Computed values

Crystal  Case  Functional  Remark  Average initial-state Al 2p core-level shift relative to the mean line in amorphous Al₂O₃ 3 to 5.5 Å from the metal [eV]  Minimum initial-state contribution to the Al 2p binding-energy shift, measured from the mean line 3 to 5.5 Å into the amorphous Al₂O₃ from the metal [eV]  Maximum initial-state contribution to the Al 2p binding-energy shift, measured from the mean line 3 to 5.5 Å into the amorphous Al₂O₃ from the metal [eV]
TaN(001)/a-Al₂O₃/TaN(001) stack  model's 2 Al atoms bonded to three O and one N in the amorphous Al2O3 in a stack  PBEsol on r2SCAN geometries  atoms' shifts narrowly missed their lab check; one small model of the interface; the stack has a lower, rebuilt form; the shift's zero is unsure by a few tenths of an eV; the frozen core made Al's shifts 12% off in test molecules  -0.38  -0.63  -0.13